Simulation summary

Task: estimate the PBEsol result for Zn<sub>2</sub>Pd<sub>3</sub>Hf (space group P4/mmm, #123) (remark: without LO-TO splitting).
Answer: highest zone-center phonon 197 cm-1

Q: What does PBEsol give for K<sub>4</sub>H<sub>2</sub>ClBr (space group P2/m, #10) ((001)-plane biaxial strain: +1.5%) (remark: without LO-TO splitting)?
A: The highest zone-center phonon is 585 cm-1.

Q: What does PBEsol give for Y2IrSi (space group Amm2) (+1% uniaxial strain along [001]) (remark: without LO-TO splitting)?
A: The highest zone-center phonon is 331 cm-1.

Task: estimate the PBEsol result for NbHfAsP (space group P-6m2, #187) (remark: without LO-TO splitting).
Answer: highest zone-center phonon 413 cm-1

Q: What does PBEsol give for Cs<sub>2</sub>GeF<sub>2</sub>Cl<sub>4</sub> (space group I4/mmm, #139) (remark: without LO-TO splitting)?
A: The highest zone-center phonon is 572 cm-1.

Q: What does MACE-MPA-0 (machine-learned potential) give for epsilon-SnCu<sub>3</sub> (space group Pmmn, #59) ((010)-plane biaxial strain: -1.2%) (remark: without LO-TO splitting)?
A: The highest zone-center phonon is 206 cm-1.

Task: estimate the r²SCAN result for Cr<sub>3</sub>Si (space group Fm-3m, #225) (-1.6% uniaxial deformation along [001]) (remark: doubtful; without LO-TO splitting).
Answer: highest zone-center phonon 365 cm-1

Task: estimate the PBEsol result for Sr<sub>2</sub>N<sub>2</sub>Cl (space group C2/c, #15) (lattice fixed to that of Ba<sub>2</sub>N<sub>2</sub>Cl) (remark: without LO-TO splitting).
Answer: highest zone-center phonon 1241 cm-1